Relaxed structures from a DFT study of atomic Cl adsorbed on Rh(211) precovered with 5.6 Cl per nm²

They can include metastable forms and reference structures, such as a clean host or a free molecule. Learned potentials proposed many of the starting structures, and made any amorphous part.

A slab (Cl7Rh72), relaxed in rev-vdW-DF2 with the first 36 atoms held:
79
Lattice="10.4379 0 0 -2.0876 10.227 0 0 0 22.5" pbc="T T F"
Rh 9.394 0.852 6
Rh 7.307 2.557 6
Rh 5.219 4.261 6
Rh 3.131 5.966 6
Rh 1.044 7.67 6
Rh -1.044 9.375 6
Rh 3.479 0 6.778
Rh 1.392 1.704 6.778
Rh -0.696 3.409 6.778
Rh 7.654 5.114 6.778
Rh 5.567 6.818 6.778
Rh 3.479 8.523 6.778
Rh 5.915 0.852 7.556
Rh 3.827 2.557 7.556
Rh 1.74 4.261 7.556
Rh -0.348 5.966 7.556
Rh 8.002 7.67 7.556
Rh 5.915 9.375 7.556
Rh 0 0 8.334
Rh 8.35 1.704 8.334
Rh 6.263 3.409 8.334
Rh 4.175 5.114 8.334
Rh 2.088 6.818 8.334
Rh 0 8.523 8.334
Rh 2.436 0.852 9.112
Rh 0.348 2.557 9.112
Rh 8.698 4.261 9.112
Rh 6.611 5.966 9.112
Rh 4.523 7.67 9.112
Rh 2.436 9.375 9.112
Rh 6.959 0 9.89
Rh 4.871 1.704 9.89
Rh 2.783 3.409 9.89
Rh 0.696 5.114 9.89
Rh -1.392 6.818 9.89
Rh 6.959 8.523 9.89
Rh 7.297 2.551 10.635
Rh 5.214 4.248 10.639
Rh 3.119 5.957 10.639
Rh 1.041 7.659 10.633
Rh 9.393 0.827 10.661
Rh -1.068 9.367 10.66
Rh 9.727 3.386 11.4
Rh 5.548 6.794 11.4
Rh 1.375 10.206 11.405
Rh 1.385 1.689 11.462
Rh 7.644 5.098 11.455
Rh 3.468 8.512 11.451
Rh 5.895 0.867 12.209
Rh 3.846 2.547 12.208
Rh 1.737 4.27 12.2
Rh -0.347 5.963 12.184
Rh 8.01 7.659 12.2
Rh 5.901 9.382 12.192
Rh 8.34 1.701 12.967
Rh 6.261 3.404 13.001
Rh 4.168 5.107 12.967
Rh 2.077 6.803 13.005
Rh 0.002 8.514 12.968
Rh 0.016 0.022 13.102
Rh 2.45 0.851 13.73
Rh 0.364 2.571 13.709
Rh 8.647 4.24 13.726
Rh 6.618 5.925 13.715
Rh 4.48 7.657 13.706
Rh 2.425 9.321 13.724
Rh 2.775 3.483 14.443
Rh 4.903 10.205 14.431
Rh 0.784 5.167 14.489
Rh -1.391 6.846 14.453
Rh 6.906 8.478 14.501
Rh 4.995 1.857 14.598
Cl 8.288 10.094 15.488
Cl 9.729 3.384 15.713
Cl 5.596 6.857 15.745
Cl 1.365 10.106 15.708
Cl 0.162 6.712 16.187
Cl 6.709 1.305 16.269
Cl 4.093 3.417 16.297

A slab (Cl7Rh72), relaxed in rev-vdW-DF2 with the first 36 atoms held:
79
Lattice="10.4379 0 0 -2.0876 10.227 0 0 0 22.5" pbc="T T F"
Rh 9.394 0.852 6
Rh 7.307 2.557 6
Rh 5.219 4.261 6
Rh 3.131 5.966 6
Rh 1.044 7.67 6
Rh -1.044 9.375 6
Rh 3.479 0 6.778
Rh 1.392 1.704 6.778
Rh -0.696 3.409 6.778
Rh 7.654 5.114 6.778
Rh 5.567 6.818 6.778
Rh 3.479 8.523 6.778
Rh 5.915 0.852 7.556
Rh 3.827 2.557 7.556
Rh 1.74 4.261 7.556
Rh -0.348 5.966 7.556
Rh 8.002 7.67 7.556
Rh 5.915 9.375 7.556
Rh 0 0 8.334
Rh 8.35 1.704 8.334
Rh 6.263 3.409 8.334
Rh 4.175 5.114 8.334
Rh 2.088 6.818 8.334
Rh 0 8.523 8.334
Rh 2.436 0.852 9.112
Rh 0.348 2.557 9.112
Rh 8.698 4.261 9.112
Rh 6.611 5.966 9.112
Rh 4.523 7.67 9.112
Rh 2.436 9.375 9.112
Rh 6.959 0 9.89
Rh 4.871 1.704 9.89
Rh 2.783 3.409 9.89
Rh 0.696 5.114 9.89
Rh -1.392 6.818 9.89
Rh 6.959 8.523 9.89
Rh 9.383 0.845 10.643
Rh 7.297 2.54 10.644
Rh 5.212 4.251 10.633
Rh -1.056 9.363 10.637
Rh 3.117 5.96 10.654
Rh 1.036 7.644 10.663
Rh 1.379 1.681 11.448
Rh 9.719 3.389 11.444
Rh 7.649 5.102 11.396
Rh 5.563 6.793 11.434
Rh 3.456 8.514 11.433
Rh 1.377 10.216 11.394
Rh 5.919 0.858 12.202
Rh 3.829 2.564 12.192
Rh 1.76 4.256 12.188
Rh -0.349 5.969 12.204
Rh 7.988 7.685 12.215
Rh 5.925 9.369 12.202
Rh 10.434 0.001 12.992
Rh 8.345 1.704 13.008
Rh 6.25 3.391 12.977
Rh 4.185 5.106 12.987
Rh 2.096 6.845 13.049
Rh -0.021 8.511 12.976
Rh 2.392 0.821 13.706
Rh 0.338 2.532 13.723
Rh 8.685 4.242 13.694
Rh 6.565 5.939 13.714
Rh 4.549 7.664 13.71
Rh 2.439 9.385 13.697
Rh 6.954 0.033 14.437
Rh 4.97 1.74 14.483
Rh 2.783 3.431 14.482
Rh 0.668 5.069 14.501
Rh -1.323 6.824 14.473
Rh 6.955 8.572 14.541
Cl 2.22 6.697 15.426
Cl 3.518 0.029 15.716
Cl 7.697 5.085 15.716
Cl 0.752 3.155 16.033
Cl 4.526 3.407 16.095
Cl -1.608 8.513 16.06
Cl 5.513 9.204 16.391

A slab (Cl7Rh72), relaxed in rev-vdW-DF2 with the first 36 atoms held:
79
Lattice="10.4379 0 0 -2.0876 10.227 0 0 0 22.5" pbc="T T F"
Rh 9.394 0.852 6
Rh 7.307 2.557 6
Rh 5.219 4.261 6
Rh 3.131 5.966 6
Rh 1.044 7.67 6
Rh -1.044 9.375 6
Rh 3.479 0 6.778
Rh 1.392 1.704 6.778
Rh -0.696 3.409 6.778
Rh 7.654 5.114 6.778
Rh 5.567 6.818 6.778
Rh 3.479 8.523 6.778
Rh 5.915 0.852 7.556
Rh 3.827 2.557 7.556
Rh 1.74 4.261 7.556
Rh -0.348 5.966 7.556
Rh 8.002 7.67 7.556
Rh 5.915 9.375 7.556
Rh 0 0 8.334
Rh 8.35 1.704 8.334
Rh 6.263 3.409 8.334
Rh 4.175 5.114 8.334
Rh 2.088 6.818 8.334
Rh 0 8.523 8.334
Rh 2.436 0.852 9.112
Rh 0.348 2.557 9.112
Rh 8.698 4.261 9.112
Rh 6.611 5.966 9.112
Rh 4.523 7.67 9.112
Rh 2.436 9.375 9.112
Rh 6.959 0 9.89
Rh 4.871 1.704 9.89
Rh 2.783 3.409 9.89
Rh 0.696 5.114 9.89
Rh -1.392 6.818 9.89
Rh 6.959 8.523 9.89
Rh 9.389 0.839 10.639
Rh 7.294 2.548 10.639
Rh 5.216 4.25 10.633
Rh -1.053 9.369 10.635
Rh 3.107 5.958 10.66
Rh 1.043 7.645 10.662
Rh 9.723 3.385 11.4
Rh 5.55 6.797 11.405
Rh 1.377 10.204 11.4
Rh 1.381 1.689 11.455
Rh 7.643 5.103 11.451
Rh 3.473 8.507 11.462
Rh 5.913 0.861 12.2
Rh 3.828 2.554 12.184
Rh 1.748 4.25 12.2
Rh -0.361 5.973 12.192
Rh 7.983 7.685 12.209
Rh 5.934 9.366 12.208
Rh 8.343 1.698 12.967
Rh 6.253 3.394 13.005
Rh 4.177 5.105 12.968
Rh -0.011 8.519 12.967
Rh 8.348 10.222 13.001
Rh 2.104 6.84 13.102
Rh 2.384 0.831 13.727
Rh 0.355 2.516 13.715
Rh 8.655 4.248 13.706
Rh 6.6 5.912 13.724
Rh 4.537 7.669 13.73
Rh 2.452 9.389 13.709
Rh 6.95 0.074 14.443
Rh -1.359 6.796 14.431
Rh 4.959 1.758 14.489
Rh 2.784 3.437 14.453
Rh 0.644 5.069 14.501
Rh 7.083 8.675 14.598
Cl 2.026 6.684 15.488
Cl -0.667 3.448 15.745
Cl 5.54 6.698 15.708
Cl 1.379 10.202 15.713
Cl 4.337 3.303 16.187
Cl 8.268 0.008 16.297
Cl -1.641 8.123 16.269

A slab (Cl7Rh72), relaxed in rev-vdW-DF2 with the first 36 atoms held:
79
Lattice="10.4379 0 0 -2.0876 10.227 0 0 0 22.5" pbc="T T F"
Rh 9.394 0.852 6
Rh 7.307 2.557 6
Rh 5.219 4.261 6
Rh 3.131 5.966 6
Rh 1.044 7.67 6
Rh -1.044 9.375 6
Rh 3.479 0 6.778
Rh 1.392 1.704 6.778
Rh -0.696 3.409 6.778
Rh 7.654 5.114 6.778
Rh 5.567 6.818 6.778
Rh 3.479 8.523 6.778
Rh 5.915 0.852 7.556
Rh 3.827 2.557 7.556
Rh 1.74 4.261 7.556
Rh -0.348 5.966 7.556
Rh 8.002 7.67 7.556
Rh 5.915 9.375 7.556
Rh 0 0 8.334
Rh 8.35 1.704 8.334
Rh 6.263 3.409 8.334
Rh 4.175 5.114 8.334
Rh 2.088 6.818 8.334
Rh 0 8.523 8.334
Rh 2.436 0.852 9.112
Rh 0.348 2.557 9.112
Rh 8.698 4.261 9.112
Rh 6.611 5.966 9.112
Rh 4.523 7.67 9.112
Rh 2.436 9.375 9.112
Rh 6.959 0 9.89
Rh 4.871 1.704 9.89
Rh 2.783 3.409 9.89
Rh 0.696 5.114 9.89
Rh -1.392 6.818 9.89
Rh 6.959 8.523 9.89
Rh 9.385 0.847 10.642
Rh 7.298 2.542 10.642
Rh 5.21 4.252 10.635
Rh 3.12 5.962 10.646
Rh -1.057 9.363 10.638
Rh 1.036 7.644 10.665
Rh 1.376 1.678 11.448
Rh 9.718 3.387 11.442
Rh 7.647 5.103 11.397
Rh 5.562 6.795 11.439
Rh 3.46 8.518 11.424
Rh 1.378 10.217 11.394
Rh 5.919 0.859 12.201
Rh 3.827 2.564 12.194
Rh 1.759 4.257 12.188
Rh -0.344 5.969 12.204
Rh 7.987 7.685 12.22
Rh 5.917 9.353 12.215
Rh 10.432 0.005 12.995
Rh 8.347 1.701 13.004
Rh 6.259 3.39 12.982
Rh 4.194 5.088 12.968
Rh 2.074 6.839 13.039
Rh -0.023 8.513 12.98
Rh 2.393 0.821 13.705
Rh 0.34 2.532 13.727
Rh 8.685 4.24 13.693
Rh 6.57 5.943 13.717
Rh 4.535 7.659 13.742
Rh 2.43 9.388 13.687
Rh 6.954 0.043 14.437
Rh 4.968 1.733 14.484
Rh 2.775 3.432 14.486
Rh 0.669 5.084 14.465
Rh -1.31 6.818 14.477
Rh 6.959 8.588 14.557
Cl 2.818 6.792 15.325
Cl 3.507 0.019 15.717
Cl 7.692 5.08 15.714
Cl 0.8 3.24 16.048
Cl 4.536 3.398 16.091
Cl -1.59 8.489 16.069
Cl 5.644 9.415 16.428

A slab (Cl7Rh72), relaxed in rev-vdW-DF2 with the first 36 atoms held:
79
Lattice="10.4379 0 0 -2.0876 10.227 0 0 0 22.5" pbc="T T F"
Rh 9.394 0.852 6
Rh 7.307 2.557 6
Rh 5.219 4.261 6
Rh 3.131 5.966 6
Rh 1.044 7.67 6
Rh -1.044 9.375 6
Rh 3.479 0 6.778
Rh 1.392 1.704 6.778
Rh -0.696 3.409 6.778
Rh 7.654 5.114 6.778
Rh 5.567 6.818 6.778
Rh 3.479 8.523 6.778
Rh 5.915 0.852 7.556
Rh 3.827 2.557 7.556
Rh 1.74 4.261 7.556
Rh -0.348 5.966 7.556
Rh 8.002 7.67 7.556
Rh 5.915 9.375 7.556
Rh 0 0 8.334
Rh 8.35 1.704 8.334
Rh 6.263 3.409 8.334
Rh 4.175 5.114 8.334
Rh 2.088 6.818 8.334
Rh 0 8.523 8.334
Rh 2.436 0.852 9.112
Rh 0.348 2.557 9.112
Rh 8.698 4.261 9.112
Rh 6.611 5.966 9.112
Rh 4.523 7.67 9.112
Rh 2.436 9.375 9.112
Rh 6.959 0 9.89
Rh 4.871 1.704 9.89
Rh 2.783 3.409 9.89
Rh 0.696 5.114 9.89
Rh -1.392 6.818 9.89
Rh 6.959 8.523 9.89
Rh 9.393 0.841 10.646
Rh 7.299 2.546 10.635
Rh 5.206 4.25 10.642
Rh 3.128 5.956 10.643
Rh 1.035 7.655 10.639
Rh -1.068 9.362 10.665
Rh 1.392 1.684 11.425
Rh 9.72 3.4 11.439
Rh 7.646 5.104 11.397
Rh 5.551 6.791 11.442
Rh 3.457 8.502 11.449
Rh 1.384 10.212 11.394
Rh 5.922 0.853 12.194
Rh 3.833 2.562 12.202
Rh 1.718 4.259 12.216
Rh -0.33 5.953 12.22
Rh 8.005 7.675 12.204
Rh 5.907 9.393 12.188
Rh 8.321 1.718 12.969
Rh 6.244 3.402 12.983
Rh 4.173 5.11 13.004
Rh 2.093 6.812 12.995
Rh -0.005 8.497 12.98
Rh -2.063 10.218 13.039
Rh 2.45 0.848 13.687
Rh 0.334 2.567 13.742
Rh 8.684 4.218 13.717
Rh 6.593 5.948 13.693
Rh 4.5 7.658 13.727
Rh 2.413 9.327 13.706
Rh 2.827 3.413 14.437
Rh 4.882 1.807 14.484
Rh -1.407 6.9 14.477
Rh 6.936 8.491 14.465
Rh 4.895 10.223 14.486
Rh 0.76 5.128 14.558
Cl 10.271 0.713 15.325
Cl 3.494 0.034 15.718
Cl 7.617 5.145 15.715
Cl 5.102 8.247 16.048
Cl 6.601 1.713 16.092
Cl 0.283 6.959 16.071
Cl 1.841 4.013 16.429
